First-principles data

crystal & method & C-H distance in the transition state (breaking bond) [Å] & magnitude of the transition state's imaginary frequency (rigid slab) [cm-1] & net Bader charge on the adsorbate in the transition state [e] & zero-point correction to the forward barrier [eV] \\
\hline
cyclo[C(CHC)CH(O)CCHCHCH]* + * → cyclo[C(CHC)CCHCHCCH(O)]* + H* over Ru(10-15) & rev-vdW-DF2 & 1.60 & 991 & -1.75 & -0.16 \\